First-principles data

We ran r²SCAN+rVV10 on trigonal Na3HCl2 in P-3m1, #164 (remark: doubtful) and found that its CBM effective mass is 0.73 m0. We ran WC on orthorhombic Ca2Mg2AsSe2Cl in Imm2, #44 and found that its CBM effective mass is 0.21 m0. When CaMgSe2 in R3m is calculated with LDA, the CBM effective mass is 0.82 m0. We ran PBEsol on monoclinic Bi2InTe3SeCl in Cm, #8 and found that its CBM effective mass is 0.22 m0. We ran PBEsol on Rb2BaThSe4 in P2/m and found that its CBM effective mass is 0.68 m0. We ran r2SCAN on monoclinic CsRbAlInO4 in P2/m, #10 and found that its CBM effective mass is 0.39 m0. When tetragonal CdSc2S4 in P-42m, #111 is calculated with HSE06, the CBM effective mass is 0.39 m0. We ran HSE06+D3(BJ) on monoclinic K2ThI2Br4 in C2/m, #12 and found that its CBM effective mass is 1.29 m0.